DFT results

arsenic adatom on a free-standing trigonal-prismatic (2H) WS₂ monolayer was studied in HSE06 (remark: not checked against measurements), where its binding energy of the free neutral atom to the sheet (positive if bound) equals 0.02 eV.
Within r2SCAN+rVV10, a single F adatom on 4% biaxially tensile-strained freestanding monolayer 2H-MoS₂ (remark: depends on the cell's size; not checked against measurements) is found to have a binding energy of the free neutral atom to the sheet (positive if bound) of 1.47 eV.
zirconium adatom on a free-standing trigonal-prismatic (2H) MoSe₂ monolayer was studied in r2SCAN+rVV10 (remark: the same atoms are lower as another defect; not checked against measurements), where its binding energy of the free neutral atom to the sheet (positive if bound) equals 2.40 eV.